DFT (r2SCAN) run on Cu0.333Ag2.667AsS4 in Pmn21, substitutionally disordered alloy finished: formation energy from the elements = -0.16 eV atom⁻¹
r2SCAN with HSE06 band edges run on BaAuSF in Cmme, N on S's site, in the growth that favours it most finished: formation energy (EF = Eg/2) = 3.68 eV
hybrid DFT (HSE06) run on monoclinic HfO2 in P21/c, C(O)–Sr(Hf) complex finished: net spin moment at charge +2 = 0 μ_B, net spin moment at charge -1 = 1 μ_B, net spin moment at charge -2 = 0 μ_B, net spin moment at charge -3 = 1 μ_B, net spin moment at charge -4 = 0 μ_B
DFT (r2SCAN) run on CaZr0.25Rh0.75O3 in Pnma, substitutionally disordered alloy finished: ⟨dNN(Zr–O)⟩ = 2.07 Å, ⟨dNN(Rh–O)⟩ = 2.01 Å
DFT (r2SCAN) run on B2 MgAu in Pm-3m, (1 0 0) face, terminated by half a layer of Au over Mg finished: out-of-plane displacement of outer gold atoms (positive away from the slab centre) = -0.12 Å
DFT (r2SCAN) run on ζ-Fe2N-type W2C, (0 0 1) face, terminated by half a layer of W over C finished: work function = 4.48 eV; vs measured: W2C (phase not stated): work function = 4.58 eV (Richardson constant 190 A/cm2K2)
r2SCAN+rVV10 run on anti-La2O3-type Mg3Sb2, (01-11) face, terminated by Sb over Mg finished: surface energy γ = 0.71 J m-2
r2SCAN with HSE06 band edges run on chalcopyrite ZnGeP2, Al(Zn), in the growth limit that most favours this defect (remark: further charges may be stable) finished: formation energy (EF = Eg/2) = 0.30 eV